[r2SCAN+rVV10] BCl₃ adsorbed at the bare (001) face of monoclinic WO₃, coverage 0.92 per nm², intact: shortest bond from adsorbate Cl to surface W = 2.73 Å, shortest bond from adsorbate B to surface O = 1.45 Å, largest change in B-Cl bond length on adsorption = 0.250 Å